Compound & Space group & Functional & Result \\
\hline
CoGeTeO6 & P-31c & r2SCAN+U & 298 K rms displacement ⟨u_c²⟩^(1/2) of oxygen atoms 0.074 Å; rms thermal displacement of O atoms normal to the c axis at 298 K 0.069 Å \\
SmMgIn & P-62m & r2SCAN & 298 K rms displacement ⟨u_c²⟩^(1/2) of samarium atoms 0.087 Å; rms thermal displacement of Sm atoms normal to the c axis at 298 K 0.094 Å; 298 K rms displacement ⟨u_c²⟩^(1/2) of magnesium atoms 0.108 Å; rms thermal displacement of Mg atoms normal to the c axis at 298 K 0.102 Å; 298 K rms displacement ⟨u_c²⟩^(1/2) of indium atoms 0.085 Å; rms thermal displacement of In atoms normal to the c axis at 298 K 0.095 Å \\
Nd2Co(SO4)2(TeO3)2 & P-1 & r2SCAN+U & r.m.s. amplitude of vibration of neodymium parallel to the a axis at 298 K 0.090 Å; rms vibrational amplitude of Nd in the b direction at 298 K 0.087 Å; 298 K rms displacement ⟨u_c²⟩^(1/2) of neodymium atoms 0.087 Å; r.m.s. amplitude of vibration of cobalt parallel to the a axis at 298 K 0.084 Å; rms vibrational amplitude of Co in the b direction at 298 K 0.098 Å; 298 K rms displacement ⟨u_c²⟩^(1/2) of cobalt atoms 0.086 Å \\
RbZn(HSeO3)2Br & P2/c & r2SCAN & r.m.s. amplitude of vibration of bromine parallel to the a axis at 298 K 0.151 Å; rms vibrational amplitude of Br in the b direction at 298 K 0.135 Å; 298 K rms displacement ⟨u_c²⟩^(1/2) of bromine atoms 0.163 Å; r.m.s. amplitude of vibration of oxygen parallel to the a axis at 298 K 0.138 Å; rms vibrational amplitude of O in the b direction at 298 K 0.154 Å; 298 K rms displacement ⟨u_c²⟩^(1/2) of oxygen atoms 0.132 Å \\
Sr2HoMoO6 & P21/c & r2SCAN+U & r.m.s. amplitude of vibration of molybdenum parallel to the a axis at 298 K 0.057 Å; rms vibrational amplitude of Mo in the b direction at 298 K 0.057 Å; 298 K rms displacement ⟨u_c²⟩^(1/2) of molybdenum atoms 0.056 Å; r.m.s. amplitude of vibration of oxygen parallel to the a axis at 298 K 0.091 Å; rms vibrational amplitude of O in the b direction at 298 K 0.093 Å; 298 K rms displacement ⟨u_c²⟩^(1/2) of oxygen atoms 0.092 Å \\
CaPO3 & P21/c & r2SCAN & r.m.s. amplitude of vibration of oxygen parallel to the a axis at 298 K 0.100 Å; rms vibrational amplitude of O in the b direction at 298 K 0.126 Å; 298 K rms displacement ⟨u_c²⟩^(1/2) of oxygen atoms 0.113 Å \\
Rb2BiMoO4(PO4) & Ibca & r2SCAN & r.m.s. amplitude of vibration of oxygen parallel to the a axis at 298 K 0.138 Å; rms vibrational amplitude of O in the b direction at 298 K 0.135 Å; 298 K rms displacement ⟨u_c²⟩^(1/2) of oxygen atoms 0.141 Å \\
K2CN2 & C2/m & r2SCAN & r.m.s. amplitude of vibration of potassium parallel to the a axis at 298 K 0.131 Å; rms vibrational amplitude of K in the b direction at 298 K 0.143 Å; 298 K rms displacement ⟨u_c²⟩^(1/2) of potassium atoms 0.138 Å; r.m.s. amplitude of vibration of carbon parallel to the a axis at 298 K 0.111 Å; rms vibrational amplitude of C in the b direction at 298 K 0.116 Å; 298 K rms displacement ⟨u_c²⟩^(1/2) of carbon atoms 0.120 Å \\
Cu3PS4 & Pmn21 & r2SCAN & r.m.s. amplitude of vibration of sulfur parallel to the a axis at 298 K 0.089 Å; rms vibrational amplitude of S in the b direction at 298 K 0.089 Å; 298 K rms displacement ⟨u_c²⟩^(1/2) of sulfur atoms 0.084 Å \\
delta-yttrium disilicate & Pnma & r2SCAN & r.m.s. amplitude of vibration of yttrium parallel to the a axis at 298 K 0.066 Å; rms vibrational amplitude of Y in the b direction at 298 K 0.063 Å; 298 K rms displacement ⟨u_c²⟩^(1/2) of yttrium atoms 0.072 Å; r.m.s. amplitude of vibration of silicon parallel to the a axis at 298 K 0.064 Å; rms vibrational amplitude of Si in the b direction at 298 K 0.065 Å; 298 K rms displacement ⟨u_c²⟩^(1/2) of silicon atoms 0.061 Å \\
RbSmSe2 & R-3m & r2SCAN+rVV10 & 298 K rms displacement ⟨u_c²⟩^(1/2) of rubidium atoms 0.115 Å; rms thermal displacement of Rb atoms normal to the c axis at 298 K 0.135 Å; 298 K rms displacement ⟨u_c²⟩^(1/2) of samarium atoms 0.103 Å; rms thermal displacement of Sm atoms normal to the c axis at 298 K 0.090 Å; 298 K rms displacement ⟨u_c²⟩^(1/2) of selenium atoms 0.099 Å; rms thermal displacement of Se atoms normal to the c axis at 298 K 0.098 Å \\
MoSeCl3 & C2/c & r2SCAN+U+rVV10 & r.m.s. amplitude of vibration of molybdenum parallel to the a axis at 298 K 0.120 Å; rms vibrational amplitude of Mo in the b direction at 298 K 0.123 Å; 298 K rms displacement ⟨u_c²⟩^(1/2) of molybdenum atoms 0.107 Å; r.m.s. amplitude of vibration of selenium parallel to the a axis at 298 K 0.152 Å; rms vibrational amplitude of Se in the b direction at 298 K 0.136 Å; 298 K rms displacement ⟨u_c²⟩^(1/2) of selenium atoms 0.133 Å \\